formula, space group, measured, method, ΔHf [eV/atom]
monoclinic In2Se3, Cm, In2Se3 (phase not stated): formation enthalpy -82 kcal/mol (298 K), r2SCAN, -0.67
cubic K3ReH6, Fm-3m, -, r2SCAN, -0.14